Computed values

Within PET-OMAD-S (machine-learned potential), TiIrRhIn (space group I-4m2, no. 119) (+1% isotropic strain within the (001) plane) is found to have an energy relative to the unstrained cell of 2.009 meV/atom and a mean in-plane stress, positive in tension of 2.072 GPa.
Within DFT (LDA), TiMoSeTe3 (space group P3m1, no. 156) is found to have an energy of formation of -0.53 eV per atom.
Sc4Se3SCl4 (space group Fmm2) was studied in PET-OMat-S+D3(BJ) (machine-learned potential), where its shear modulus (Hill average) equals 19.55 GPa, its Young's modulus (Hill average) equals 48.35 GPa, its highest zone-centre vibration of the computed cell equals 325.8 cm⁻¹, its energy of mixing from ScSCl and ScSeCl in the Pmmn structure equals 3.229 meV/atom and its Poisson's ratio (Hill average) equals 0.237.
In4AlP4As (space group Imm2, no. 44) (+1.5% isotropic strain within the (010) plane) was studied in DFT (r2SCAN), where its calculated smallest direct gap equals 1.054 eV.